{"compound": "rutile PtO₂", "space_group": "P4₂/mnm", "system": "r2SCAN-optimized geometry", "method": "DFT (PBEsol)", "remark": "it has a gap, or nearly one, in some functional, so may be no metal; the lattice has imaginary phonons at 295 K in one or more functionals", "ρ₀λ product along a (constant mean free path approximation) [×10⁻¹⁶ Ω m²]": 18.1, "product of bulk resistivity and electron mean free path for current along c, with constant mean free path [×10⁻¹⁶ Ω m²]": 14.5, "ρλ product (constant mean free path, from the direction-averaged conductivity) [×10⁻¹⁶ Ω m²]": 16.7}
{"compound": "solution equilibrium [WO₄]^2- + H₄SiO₄ <=> [WO₃(H₂SiO₄)(H₂O)]^2- with water as the solvent", "system": "ligand, in any protonation state: silicate", "method": "r²SCAN-D4/SMD//B3LYP-D4 with 12 explicit outer waters", "remark": "not checked against measurements, and ωB97M-V/SMD's mean absolute error on binding constants is 1.8 log units", "log10 equilibrium constant (25 °C)": -9.0}
{"compound": "rhombohedral ZnInGaO₄", "space_group": "R3m", "system": "Cd_{In}", "method": "HSE06 hybrid DFT", "remark": "may be too shallow; the host's gap may be too narrow; not checked against measurements", "(+/0) charge transition level above the VBM [eV]": 0.34, "(+/0) charge transition level below the CBM [eV]": 2.70, "(0/-) charge transition level above the VBM [eV]": 0.66, "(0/-) charge transition level below the CBM [eV]": 2.38}
{"compound": "fluorinated monoclinic ZrO2(-111), with 18.0 F per nm²", "system": "reaction Zr* + 4 F* + 4 HBr(g) → Zr vacancy + ZrBr4(g) + 4 HF(g) at a top Zr atom (originally bonded to already come out onto the surface, 6.4 Å from its site, and has 6 F), in a rebuilt form of the surface, 1.33 nm² cell", "method": "r²SCAN+rVV10", "remark": "this method missed its lab check on which materials etch; the surface has many rebuilt forms, and lower ones may exist; the surface is metastable, as it has a lower form", "energy change of the overall reaction per etched atom [eV]": 3.22}
{"compound": "AlH₃F* → AlH₃* + F* on Ru(0001)", "method": "harmonic transition-state theory on r²SCAN+rVV10//rev-vdW-DF2", "remark": "the same calculation in rev-vdW-DF2 missed its lab check on barriers", "decadic logarithm of the forward rate coefficient in s⁻¹ at 200 °C": -9.4, "decadic logarithm of the forward rate coefficient in s⁻¹ at 300 °C": -5.5, "decadic logarithm of the forward rate coefficient in s⁻¹ at 400 °C": -2.7, "log₁₀(k_−1/s⁻¹), reverse step, per site with θ = 1 for each reacting adsorbate, T = 300 °C": 11.3}
{"compound": "CoH(PF₃)₄* + H* -> Co(PF₃)₄* + H₂* step on the Si-terminated CoSi₂(111) slab", "method": "r²SCAN+rVV10//rev-vdW-DF2", "remark": "the same calculation in rev-vdW-DF2 missed its lab check; probably too high; only an estimate, as no saddle converged", "activation barrier from reactants adsorbed at infinite separation [eV]": 1.87}
{"compound": "the gas-phase dissociation SnMe3(OMe) → SnMe3 + OCH3", "method": "B2GP-PLYP-D3(BJ)//ωB97X-D3(BJ)", "remark": "not checked against measurements", "bond cleavage energy at 0 K [eV]": 3.53}
{"compound": "HF-covered Si(100), 6.8 molecules/nm² adsorbed on the clean p(2×2) buckled-dimer reconstruction", "system": "surface unit cell of 1.18 nm²", "method": "r²SCAN+rVV10", "remark": "a rebuilt layer, which a real surface needn't reach; this method missed its lab check on level shifts", "vacuum-referenced valence-band maximum (VBM) of the slab [eV]": -6.23, "lowest empty electronic level of the slab, measured from vacuum [eV]": -4.62}